The 12 Ga atoms in amorphous In-Ga-Zn oxide (In:Ga:Zn = 4:1:1) (defect-free, quenched sample 5) was studied in r2SCAN (remark: such values missed their lab check; a learned potential made the glass), where its average magnitude of the ⁷¹Ga quadrupole coupling constant C_Q over all Ga atoms equals 14.1 MHz, its mean absolute ⁷¹Ga quadrupolar coupling constant C_Q over the 7 sites coordinated by 4 O atoms equals 14.1 MHz and its mean absolute ⁷¹Ga quadrupolar coupling constant C_Q over the 5 sites coordinated by 5 O atoms equals 14.2 MHz.
Within PBEsol, O occupying an interstitial site at a ⟨100⟩ dislocation of edge character in cubic W (Im3̄m, no. 229) (Burgers vector ⟨100⟩, line along ⟨011⟩, glide plane (011), one defect per 8.9 Å of line) (remark: the same calculation in r2SCAN missed its lab check) is found to have a dislocation binding energy E_b (E_b > 0 means attraction) of 4.07 eV.
Within ωB97M-V/SMD//B3LYP-D4, the aqueous cleavage of the Si-O bond of Si(OH)3-OTi(OH)3 (a cluster model of a silicate of Ti) by HF (3 further explicit waters, etchant at 1 mol/L, associative path) (remark: this method missed its lab check; the change with temperature is unreliable; the metal has fewer neighbors than in many solids, so may react far more easily than its film; the metal may hold too few waters; forms with a further bridge, which can be much lower, were left out) is found to have a ΔG‡ at 80 °C (maximum rise in G from the reactants or any prior minimum) of 40.1 kJ mol⁻¹ and a log10 k (Eyring, per bond, k in s⁻¹, 80 °C, 1 M etchant) of 6.9.
the wet-etch reaction in which aqueous F⁻ breaks the Si-Si bond of silicon modeled as a SiH(SiH₃)₂-SiH₃ cluster (4 further explicit waters, etchant at 1 mol/L, an alternative to the lowest path found, associative path) was studied in ωB97M-V/C-PCM//B3LYP-D4 (remark: this method missed its lab check), where its ΔG‡ at 25 °C (maximum rise in G from the reactants or any prior minimum) equals 105.1 kJ mol⁻¹.
Within a collision-limit estimate on r2SCAN-D4//PBE0-D3(BJ), the gas-phase reaction W(CO)5(PF3) → W(CO)5 + PF3 (remark: not checked against measurements) is found to have a common logarithm of an upper bound on the high-pressure-limit rate constant in s⁻¹ at 200 °C of -0.9, a common logarithm of an upper bound on the high-pressure-limit rate constant in s⁻¹ at 300 °C of 2.5 and a common logarithm of an upper bound on the high-pressure-limit rate constant in s⁻¹ at 400 °C of 4.9.
Be on Al's site next to Zn on Al's site in wurtzite AlN (P63mc) (charge -1, spin 1/2, about Cs symmetry, nucleus: Al with 4 N at 1.87 to 1.90 Å, 1.9 Å from the atom with the most spin, mean of 2 alike) was studied in HSE06, where its quadrupole coupling constant C_Q(²⁷Al) equals 3.58 MHz, its asymmetry of the EFG tensor equals 0.52, its site spin magnetisation (Voronoi-cell integration) equals -0.001 electrons, its N_s↑ − N_s↓ in the atom's PAW sphere equals -0.003 electrons, its net p-electron spin within the atom's projector augmented-wave sphere equals -0.004 electrons and its d contribution to the site's PAW-sphere spin magnetisation equals 0.004 electrons.
Within PBE0-D3(BJ)/SMD//B3LYP-D4 with 12 explicit outer waters, the aqueous equilibrium [Ce(H2O)9]⁴⁺ + C2H6O7P2²⁻ ⇌ [Ce(C2H6O7P2)(H2O)7]²⁺ + 2 H2O (ligand, in any protonation state: 1-hydroxyethane-1,1-diphosphonate) (remark: the same calculation in ωB97M-V/SMD missed its lab check; the method's mean absolute error on like measurements is 3.3 log units) is found to have a log10 K_assoc at T = 25 °C of 15.1.
AB-type thermal ALD of Rh on Rh(100) (A = [RhCl(CO)₂]2, B = O₃) (doses: 10 Pa for 2 s then 100 Pa for 10 s, with 5 s purges) was studied in a mean-field microkinetic model on rev-vdW-DF2 (worse than guessing on published processes) (remark: this model missed its lab check; the model has no sink for the precursor's carbon, so any that stays limits growth; saturation is unsure, as dense layers rebuild the surface; no growth of Rh, with solid RhO2 favoured; that may be false, as this functional puts deposition too far uphill), where its net Rh loading per cycle at T = 100 °C equals 0.00 atoms/nm².
the reaction Rh(CH2CHCH2)(CO)* → Rh(CH2CHCH2)* + CO* on Si-terminated MnP-type RhSi(011) (axes b < a < c) precovered with 6.3 Cl per nm² (1.58 nm² cell) was studied in optB88-vdW//rev-vdW-DF2 (remark: the same calculation in rev-vdW-DF2 missed its lab check on clean surfaces' barriers; the barrier may be far too high, as the path may not begin at the reactant's lowest pose), where its forward barrier E_a,fwd, referenced to the adsorbed reactant equals 0.98 eV and its reverse reaction barrier with respect to separately adsorbed products equals 1.13 eV.
Within HSE06, Ru on the Ti site (RuTi) in tetragonal SrTiO₃ (I4/mcm, no. 140) (charge +2, spin 1, about C1 symmetry, nucleus: O with 1 Ru at 1.86 Å, 1 Ti at 2.16 Å and 2 Sr at 2.70 to 2.74 Å, 1.86 Å from the atom with the most spin, mean of 2 alike) (remark: some of the distortion may be the host's own) is found to have an isotropic ¹⁷O hyperfine constant A_iso of -3.68 MHz, a uniaxial hyperfine constant b of the oxygen-17 nucleus (A∥ = a + 2b) of -10.7 MHz, a ¹⁷O quadrupole coupling constant of 3.23 MHz, an asymmetry of the EFG tensor of 0.81, a site spin magnetisation (Voronoi-cell integration) of 0.095 electrons and a N_s↑ − N_s↓ in the atom's PAW sphere of 0.001 electrons.
Within LAK on r2SCAN geometries, an O atom (bonded to 1 In and 3 Zn; 3.35 Å from the defect) at interstitial H (charge +1; as a hydroxyl; nearest metals Zn at 2.4 Å, Zn at 2.4 Å, Zn at 2.5 Å, Zn at 2.6 Å and In at 2.8 Å) in amorphous In-Zn-O with In:Zn = 1:2 (remark: such values missed their lab check; a learned potential made the glass; the sign means little, as η is near 1) is found to have a NQCC C_Q for ¹⁷O of -2.02 MHz.
the bond-breaking step H₂O* → OH* + hydrogen adatom on molybdenum (321) with a preadsorbed (CH₃)₃CN density of 3.0 nm⁻² (1.67 nm² cell) was studied in optB88-vdW//rev-vdW-DF2 (remark: the same calculation in rev-vdW-DF2 missed its lab check on clean surfaces' barriers; the layer has a lower arrangement that the search missed; counts from the reactant's rearranged layer; the top may be too high, as its layer is in a higher form than the reactant's; the search may have missed a lower arrangement of the layer; any barrier to entering the layer is left out), where its TS energy vs. gas-phase reactant equals -0.38 eV.
Bi on the Zn site (BiZn) in ZnTe (with the pure elements as reservoirs) was studied in r2SCAN+rVV10 with HSE06 band edges (remark: not checked against measurements), where its formation energy (E_F = E_g/2) equals 2.30 eV and its most stable charge state with the Fermi level at midgap equals 1 e.
Within r2SCAN+rVV10, the band of the bend of SiH bonded to three Si (mixed with the wag of NH2 bonded to Si; 2 modes per cell) at the reacting site after the step N-H* + SiMe3(NMe2) → N-SiMe3* + HNMe2 on Si(100)-(2×1):H,NH₂ (one of each per dimer, NH₂ at the same end of every dimer in a row) (1.2 nm² cell) (remark: not checked against measurements; the product may have lower forms) is found to have an infrared intensity I_⊥ (per cell, field perpendicular to the surface plane) of 6.7 km/mol.
Within HSE06//r2SCAN+rVV10, the reaction NH2(surface) + 1/2 Br2(g) → Br(surface) + 1/2 N2(g) + H2(g) on GaN(101̄0) with NH₂ singly capping each uppermost Ga and H singly capping each uppermost N, 2.0 NH₂ per nm² of which are substituted by Br (0.99 nm² cell) (remark: not checked against measurements) is found to have a mean energy of reaction for building up this coverage from zero of -0.60 eV.
Co (P63/mmc) (in tension along [0001], other stresses relaxed) was studied in PBEsol (remark: not checked against measurements; in PBEsol an instability sets in before the peak), where its engineering strain corresponding to the ideal tensile strength equals 25 %.
The reaction O-H* + LaCp3 → O-La(C5H5)2* + CpH (first ligand exchange) on hydroxylated Al₂O₃(0001) of the α phase, with 15.3 bridging OH groups per nm² (1.37 nm² cell) was studied in transition-state theory on HSE06-D3(BJ)//r2SCAN+rVV10 (remark: r2SCAN+rVV10 missed its lab check on barriers), where its log10 of the first-order rate constant in s⁻¹ for barrier crossing from the adsorbed state at 100 °C equals -6.2, its log10 of the first-order rate constant in s⁻¹ for barrier crossing from the adsorbed state at 200 °C equals -2.1, its log10 of the first-order rate constant in s⁻¹ for barrier crossing from the adsorbed state at 300 °C equals 0.6 and its log10 of the first-order rate constant in s⁻¹ for barrier crossing from the adsorbed state at 400 °C equals 2.4.
Within RPBE on r2SCAN+rVV10 geometries, a short-circuited Ir(110)/ZrO₂(001)/Ir(110) capacitor with a polar Pca2_1 film (8 cation planes thick, fcc Ir strained to fit the film, abrupt single-domain model, polarization counted from cubic fluorite, polarized from bottom to top, with one O moved from the film's outermost layer into the electrode at the top interface, one per 80 Å², neutral cell) (remark: the same calculation in r2SCAN+rVV10 missed its lab check; an electrode reconstructed; the defect may be spread over several sites; includes a change in the film far from the defect; includes a slide or shear of the stack) is found to have a net energy of relocating that O atom into the electrode of 3.64 eV.
Within r2SCAN on HSE06 geometries, a complex of a Ga antisite on the As site and a Ga antisite on the As site (GaAs–GaAs) in GaAs (charge 0, spin 1, about Cs symmetry, nucleus: As with 4 Ga at 2.45 to 2.47 Å, 3.91 Å from the atom with the most spin) (remark: the ground state is unsure; the isotropic part lacks core polarization; in a test radical the isotropic part was over 25% off the all-electron value) is found to have a ⁷⁵As isotropic hyperfine coupling constant a_iso of 45.8 MHz and an axial hyperfine interaction parameter b for ⁷⁵As (where A∥ = a + 2b) of -10.7 MHz.
A neutral N atom on Ge's site in clean Ge(001)-2×1 at an in-plane strain of −3.0% (1.20 nm² cell) was studied in r2SCAN+rVV10, where its average length of the bonds to the host lattice formed by nitrogen in the topmost atomic plane equals 1.91 Å, its mean N–host bond length at a layer-3 site between the dimer rows equals 2.08 Å, its mean N–host bond distance at a fourth-layer site between the dimer rows equals 2.11 Å, its mean host–N bond length for substitutional N in the fourth atomic layer under a dimer row equals 2.06 Å, its mean N-host bond distance (N in the 6th atomic layer) equals 2.09 Å and its mean N–host bond length in the ninth atomic layer equals 2.09 Å.
Within r2SCAN+rVV10, the etch step ClF3(g) → ClF2 (near the surface, with no covalent bond to it) + F (on 1 Se), where the ClF2 is held as an anion (ClF3 breaking its Cl-F bond) on monolayer MoSe2 (1.51 nm² cell) (remark: its k-points omit Γ, so the gap may be too wide) is found to have a vacuum-referenced highest occupied eigenvalue of the slab prior to the step of -5.63 eV and a vacuum-referenced lowest unoccupied eigenvalue of the slab prior to the step of -3.97 eV.
Within binary-encounter-Bethe (BEB) theory on G0W0 levels//ωB97X-D3(BJ), gaseous Ge(OH)(dmamp) (name: (1-dimethylamino-2-methyl-2-propoxo)(hydroxo)germanium) (remark: not checked against measurements) is found to have a total electron-impact ionization cross section Q_ion(70 eV) of 27.1 Å², a total electron-impact ionization cross section Q_ion(100 eV) of 26.5 Å², a total electron-impact ionization cross section Q_ion(200 eV) of 21.1 Å², a total electron-impact ionization cross section Q_ion(500 eV) of 12.4 Å² and a total electron-impact ionization cross section Q_ion(1000 eV) of 7.55 Å².
The band of the symmetric C-H stretch of CH3 bonded to N (mixed with the antisymmetric C-H stretch of CH3 bonded to N; 8 modes per cell) at the reacting site after the step Hf(NMe2)4 → Hf(NMe2)3* + NMe2* on pristine Al(111) (1.1 nm² cell) was studied in r2SCAN+rVV10 (remark: not checked against measurements; the product may have lower forms), where its infrared intensity I_⊥ (per cell, field perpendicular to the surface plane) equals 130 km/mol.
Within HSE06 on r2SCAN geometries, an In atom (bonded to 7 O at 2.14 to 2.43 Å) in amorphous In-Ga-O with In:Ga = 1:2 (defect-free, quenched sample 3) (remark: such values missed their lab check, which had only other elements; a learned potential made the glass; the sign means little, as η is near 1) is found to have an indium-115 quadrupolar coupling C_Q of 113 MHz.